DFT results

tetragonal MoFePt$_{14}$ intermetallic (P4/mmm, No. 123), neutral platinum-site vacancy (site 4 of 5), supercell of 32 atoms
functional: PBEsol+DMFT
remark: doubtful: differences from other cells or methods may come from unequal k-meshes, smearings or other settings
largest paramagnetic-state d-shell local moment at long times: 2.947 Bohr magnetons
max. instantaneous d moment: 3.081 Bohr magnetons

orthorhombic PdSi, substitutional germanium on the silicon site, sublattice concentration 1/16
functional: DFT-PBEsol
near-Fermi-level density of states (DOS, window half-width ≈ 0.4 eV): 0.275 states/eV per atom

monoclinic NiCu$_2$Sn$_4$ intermetallic (C2/m, No. 12), (001) slab, film thickness 15.4 Å
functional: DFT-HSE06
remark: doubtful: it includes the strain energy of another functional's geometry
surface energy γ: 0.71 J m-2

γ-CuI (F-43m), (110) surface, 12.6 Å film
functional: rVV10
ionization energy: 4.76 eV
experimental value: CuI (F-43m): ionisation energy 6 eV (photoemission threshold)

tetragonal RuCo$_2$CuAl$_4$ intermetallic (I4/mmm, No. 139), (100) slab, film thickness 3.9 Å
functional: PET-OMat-S (machine-learned potential)
surface energy γ: 1.93 J m-2

tetragonal titanium molybdenum nitride Ti$_4$MoN$_4$ (I4/m, No. 87), (001) slab, film thickness 8.4 Å
functional: r2SCAN+SOC
near-Fermi-level density of states (DOS, window half-width ≈ 0.2 eV): 0.459 states/eV per atom

orthorhombic iridium copper boride IrCuB (Fdd2, No. 43)
functional: r2SCAN+SOC
near-Fermi-level density of states (DOS, window half-width ≈ 0.4 eV): 0.220 states/eV per atom

tetragonal lutetium hafnium nitride Lu$_4$HfN$_4$ (I4/m, No. 87)
functional: OFR2
remark: doubtful: it includes the strain energy of another functional's geometry
formation enthalpy: -1.79 eV per atom